{"compound": "spinel NiLi2Ge3O8", "method": "r²SCAN+U shifted to the HSE06 gap", "static index of refraction (electronic only)": 1.82, "high-frequency relative permittivity": 3.32, "index of refraction n for 589 nm light": 1.84, "Abbe value": 54, "absorption threshold for vertical transitions at α = 1 μm⁻¹ [eV]": 6.05, "calculated absorption onset relative to the band gap [eV]": 1.19}